{"compound": "magnesium oxide", "system": "Mn_Mg center, charge +1, spin 2, about D4h symmetry, nucleus: Mn with 6 O at 1.98 to 2.17 Å, part of the defect and with the most spin", "method": "hybrid DFT (HSE06)", "remark": "not checked against measurements", "⁵⁵Mn quadrupole coupling constant CQ [MHz]": -58.6, "η_EFG": 0.00}
{"compound": "gallium nitride", "system": "In_Ga-Mn_Ga associate, charge +1, spin 3/2, about C1 symmetry, nucleus: Mn with 4 N at 1.86 to 1.93 Å, part of the defect and with the most spin", "method": "DD-PBE0 on HSE06 geometries", "remark": "not checked against measurements", "⁵⁵Mn quadrupole coupling constant CQ [MHz]": -53.1}
{"compound": "3C-SiC", "space_group": "F-43m", "system": "Mn on Si's site, 3C polytype, charge 0, spin 3/2, about Cs symmetry, nucleus: Mn with 4 C at 1.97 to 1.99 Å, part of the defect and with the most spin", "method": "r2SCAN on HSE06 geometries", "remark": "not checked against measurements", "⁵⁵Mn quadrupole coupling constant CQ [MHz]": -81.0}